monoclinic HfO2, Tc on Hf's site, net spin 1 μB at charge -4 and 0 μB at charge -5; DFT (r2SCAN) (remark: one charge is never the lowest (negative U); an unsure charge correction; the host also self-traps holes; such energies were too low in their lab check); classical (Franck-Condon) emission energy for radiative hole capture at charge -5: 3.39 eV
α-Al<sub>2</sub>O<sub>3</sub>, point defect Br<sub>O</sub>, total magnetic moment 1 μB for q = +4 and 2 μB for q = +3, metastable configuration at q = +3; HISS (remark: it has rearranged away from the named sites; one charge is never the lowest (negative U); the spin is unsure; an unsure charge correction; such values missed their lab check); classical (Franck-Condon) emission energy for radiative electron capture at charge +4: 4.92 eV; vertical valence-band-to-defect transition energy, initial charge +4: 4.52 eV
monoclinic ZrO<sub>2</sub>, point defect Mo<sub>Zr</sub>, overall spin moment 0 μB when the defect charge is +2, 1 μB when it is +1; hybrid DFT (HSE06) (remark: such energies were too low in their lab check); classical (Franck-Condon) emission energy for radiative electron capture at charge +2: 2.20 eV; vertical excitation energy from the defect level to the CBM, initial charge state +1: 4.09 eV
beta-Ga2O3 [C2/m], N on O's site, on the O site with 3 Ga neighbours at a mean 1.91 Å, net spin 1 μB at charge +2 and 0 μB at charge +1, in a metastable form at charge +1; DD-r2SCAN (remark: such values missed their lab check); classical (Franck-Condon) emission energy for radiative electron capture at charge +2: 0.95 eV; vertical excitation energy from the defect level to the CBM, initial charge state +1: 4.63 eV
wurtzite AlN [#186], point defect C<sub>i</sub>, total magnetic moment 1 μB for q = -1 and 0 μB for q = -2, metastable configuration at q = -2; DD-r2SCAN (remark: such values missed their lab check); classical (Franck-Condon) emission energy for radiative electron capture at charge -1: 0.27 eV; vertical excitation energy from the defect level to the CBM, initial charge state -2: 2.47 eV; classical (Franck-Condon) emission energy for radiative hole capture at charge -2: 4.18 eV; vertical valence-band-to-defect transition energy, initial charge -1: 6.38 eV
wurtzite GaN [P63mc], As on N's site next to interstitial H, net spin 1 μB at charge 0 and 0 μB at charge -1, in a metastable form at charge 0; DFT (r2SCAN) (remark: one charge is never the lowest (negative U); such energies were too low in their lab check); classical (Franck-Condon) emission energy for radiative electron capture at charge 0: 0.52 eV; vertical excitation energy from the defect level to the CBM, initial charge state -1: 1.56 eV; classical (Franck-Condon) emission energy for radiative hole capture at charge -1: 0.81 eV; vertical valence-band-to-defect transition energy, initial charge 0: 1.85 eV
4H-SiC [P63mc], interstitial O, net spin 1 μB at charge +1 and 0 μB at charge 0, in a metastable form at charge 0; hybrid DFT (HSE06) (remark: such energies were too low in their lab check); classical (Franck-Condon) emission energy for radiative electron capture at charge +1: 1.17 eV; vertical valence-band-to-defect transition energy, initial charge +1: 1.97 eV
β-Si<sub>3</sub>N<sub>4</sub> [#176], point defect C<sub>N</sub>, at the N site with 3 Si neighbors (average distance 1.73 Å), spin moment 1 μB in the 0 charge state and 0 μB in the -1 charge state, with the -1 charge state in a metastable structure; DD-r2SCAN (remark: such values missed their lab check); classical (Franck-Condon) emission energy for radiative electron capture at charge 0: 2.92 eV; vertical excitation energy from the defect level to the CBM, initial charge state -1: 4.69 eV; classical (Franck-Condon) emission energy for radiative hole capture at charge -1: 2.26 eV; vertical valence-band-to-defect transition energy, initial charge 0: 4.03 eV
α-quartz SiO<sub>2</sub>, point defect Cu<sub>Si</sub>, overall spin moment 4 μB when the defect charge is +1, 3 μB when it is 0; DFT (r2SCAN) (remark: the same atoms are lower as another defect; one charge would lose its carrier to a band; such energies were too low in their lab check); classical (Franck-Condon) emission energy for radiative electron capture at charge +1: 6.15 eV; vertical valence-band-to-defect transition energy, initial charge +1: 0.46 eV
diamond-cubic Ge [#227], point defect Pt<sub>Ge</sub>, overall spin moment 1 μB when the defect charge is +1, 0 μB when it is 0; hybrid DFT (HSE06) (remark: the spin is unsure; such energies were too low in their lab check); classical (Franck-Condon) emission energy for radiative electron capture at charge +1: 0.64 eV; vertical valence-band-to-defect transition energy, initial charge +1: 0.16 eV